Simulation summary

## HfAu7 (space group Fm-3m, cubic)
r2SCAN results
net spin moment: 0.00 μ_B/atom

## cobalt monoboride (space group Pnma, orthorhombic)
r2SCAN results
net spin moment: 0.00 μ_B/atom

## Sc5RhPd3Cu (space group P4/nmm, tetragonal)
r2SCAN results
remark: the magnetic order is undecided
net spin moment: 0.08 μ_B/atom

## Sr2Pd6Si (space group Fm-3m, cubic)
r2SCAN results
net spin moment: 0.00 μ_B/atom

## Rb2MgSiTe2Se2 (space group P21212)
r2SCAN+rVV10 results
net spin moment: 0.00 μ_B/atom

## Sb4TeSe5 (space group P2/m, monoclinic)
r2SCAN+rVV10 results
net spin moment: 0.00 μ_B/atom

## BaAgInSe3 (space group Cmcm, orthorhombic)
r2SCAN+rVV10 results
net spin moment: 0.00 μ_B/atom

## Ti16Ge8O47Te (space group P1, triclinic)
HSEsol results
net spin moment: 0.00 μ_B/atom

## Co3IrPt4 (space group P-3m1, trigonal)
r2SCAN results
net spin moment: 0.00 μ_B/atom

## TiSn3O8 (space group Cmmm)
r2SCAN results
net spin moment: 0.00 μ_B/atom

## LiCuGaAlS4 (space group I-4, tetragonal)
r2SCAN results
net spin moment: 0.00 μ_B/atom

## Ca2MgMoO6 (space group P21/c)
PBEsol results
net spin moment: 0.00 μ_B/atom